First-principles data

## hexagonal PdY2As2 (10-10) (P6_3mc), 3.7 Å thick film
DFT-HSE06 results
remark: doubtful: it includes the strain energy of another functional's geometry
surface formation energy: 1.32 J/m^2

## Hf3ZrS8, sheet
mTASK results
VBM depth below vacuum: 6.86 eV

## trigonal HgSb2 (P-3m1), Bi replacing Sb, doped with 16.7% bismuth
TM results
near-Fermi-level density of states (DOS, window half-width ≈ 0.4 eV): 0.362 states/eV per atom

## monoclinic Sn2TaS3TeSe2 (Cm)
r2SCAN+D3(BJ) results
density ρ: 5.839 g/cm3
mean NN distance: 2.594 angstrom
lattice constant a: 14.10 angstrom
b: 3.615 angstrom
cell length c: 9.240 angstrom
angle β between the conventional lattice vectors a and c: 104.9 deg

## SrLu2F8 (C2/m)
DFT-HSE06 results
cell volume per atom: 13.0 Å3/atom

## orthorhombic B2NP (100) (Pmn2_1), 7.2 Å thick film
DFT-PBEsol results
VBM depth below vacuum: 5.73 eV

## Ti2PdAl8 (P4/mmm), Hf substituting for Ti, 1 in 8
PET-OMat-S (machine-learned potential) results
substitution energy E_sub: -0.06 eV

## CoCu3Al4 (P4/mmm), (110) surface, 6.2 Å film
DFT-r2SCAN results
WF: 4.69 eV

## tetragonal FeMnLaSi2 (100) (I-4m2), 5.9 Å thick film
DFT-HSE06 results
remark: doubtful: it includes the strain energy of another functional's geometry
surface formation energy: 1.63 J/m^2

## orthorhombic Pt5Mn (Cmmm)
DFT-HSE06 results
near-Fermi-level density of states (DOS, window half-width ≈ 0.2 eV): 0.480 states/eV per atom
spin polarisation in the vicinity of the Fermi level: 24.16 %
highest spin magnetic moment among all atomic sites: 4.310 μ_B

## ZrS2Br2, neutral S vacancy (site 2 of 2) in a sheet, 30-atom cell
DFT-HSE06 results
remark: doubtful
VBM depth below vacuum: 6.80 eV

## rhombohedral Cd5MgS2Se4 (R3), P replacing Se (next to 3 Cd and 1 Mg), substituted fraction x = 1/8
DFT-PBEsol results
remark: doubtful
total spin moment ms of the cell: 0.481 μ_B
highest spin magnetic moment among all atomic sites: 0.147 μ_B

## monoclinic Ga6In2CdZn3Sr3 (C2)
DFT-r2SCAN results
density ρ: 6.118 g/cm3
mean NN distance: 2.742 angstrom
lattice constant a: 6.235 angstrom
b: 11.31 angstrom
cell length c: 9.868 angstrom
angle β between the conventional lattice vectors a and c: 108.0 deg

## rhombohedral GaIr3Y2 (R-3m), neutral Y-on-Ga antisite, 48-site supercell
optB88-vdW results
near-Fermi-level density of states (DOS, window half-width ≈ 0.4 eV): 0.596 states/eV per atom

## Sc4GaGeC2 (P-6m2)
DFT-r2SCAN results
cell volume per atom: 17.0 Å3/atom

## tetragonal K2TeBr4 (I4/mmm)
TM results
CBM effective mass: 0.55 mₑ